Simulation summary

DFT-PBEsol run on scandium gallium nitride ScGaN2 [R-3m], with the lattice vectors of ScInN2 finished: mean clamped-ion dielectric constant = 10.13, lowest optical phonon frequency at Γ (imaginary shown as negative) = 25.98 cm⁻¹
DFT-r2SCAN run on AlB2-type titanium diboride finished: D(E_F) = 0.136 states/eV per atom, Hill shear modulus = 268.7 GPa, polycrystalline Young's modulus (Hill) = 599.9 GPa, stiffness matrix element C11 = 679.4 GPa, stiffness matrix element C12 = 67.00 GPa, stiffness matrix element C13 = 101.6 GPa; vs experiment: shear modulus = 230 GPa (300 K), Young's modulus = 550 GPa (ceramic, hot-pressed), C11 = 690 GPa (single crystal), C12 = 48 GPa (single crystal, dynamic resonance), C13 = 101 GPa (hexagonal)
Tersoff (force field) run on SiGe [Pmna] finished: lowest optical phonon frequency at Γ (imaginary shown as negative) = 118.9 cm⁻¹
DFT-r2SCAN run on LaYAl2O6 [I-42m], -0.5% biaxial strain in the (001) plane (remark: doubtful) finished: orientationally averaged effective hole mass (harmonic average) = 1.130 mₑ
MACE-MPA-0 (machine-learned potential) run on thulium silver germanide TmAgGe [P-62m], (0001)-plane biaxial strain: -4.5%, cell clamped out of plane finished: strain energy per atom = 58.89 meV per atom, avg. in-plane stress (+ = tension) = -11.61 GPa
DFT-PBE run on PtNi7Si8 [Cm], at 5 GPa finished: a-axis length = 11.27 Å, lattice parameter b = 6.681 Å, lattice parameter c = 5.223 Å, volumetric mass density = 7.012 g/cm3, mean distance to the closest neighbouring atom = 2.286 Å, smallest first-neighbour distance of silicon = 2.257 Å
PBE0@PBE run on NaMgAlO3 [C2/c] finished: calculated energy band gap = 5.02 eV
DFT (LDA) run on hcp copper, under biaxial strain of +1.5% in the (10-10) plane finished: density of states within about 0.2 eV of the Fermi energy = 0.307 states/eV per atom, mean Fermi speed = 10.13 10⁵ m/s, strain energy per atom = 4.660 meV per atom, avg. in-plane stress (+ = tension) = 4.127 GPa
r²SCAN+D3(BJ) run on 1T-hafnium diselenide [P-3m1] finished: volume = 25.1 Å³ per atom
DFT (LDA) run on lead cadmium telluride PbCdTe2 [Cm] (remark: doubtful) finished: density of states within about 0.2 eV of the Fermi energy = 0.230 states/eV per atom
DFT-PBE run on tantalum niobium phosphide TaNbP2 [Imm2], Imm2 atomic arrangement with 17% mixed pairs finished: ΔE_f = -0.99 eV/atom
DFT-PBEsol run on Ni-Ag compound NiAg [Cmmm] finished: volume = 13.7 Å³ per atom
DFT-PBEsol run on SnSi7Ge8 [P-4m2] finished: B_0 = 78 GPa
MACE-MPA-0 (machine-learned potential) run on NiAs-type NiTe [P63/mmc], +0.5% biaxial strain in the (0001) plane (remark: without LO-TO splitting) finished: highest phonon wavenumber at q = 0 (without LO–TO splitting) = 197 cm⁻¹
DFT-PBE run on terbium iron germanide Tb4Fe7Ge6 [Im-3m] finished: a-axis length = 8.243 Å
PET-OMat-S (machine-learned potential) run on tantalum vanadium carbide TaVC2 [P3m1] finished: stiffness matrix element C44 = 72.35 GPa, VRH Poisson's ratio = 0.363, v_L (polycrystal) = 5.718 km/s, speed of sound (shear waves, polycrystal) = 2.648 km/s, Debye temperature derived from elastic moduli = 381.7 K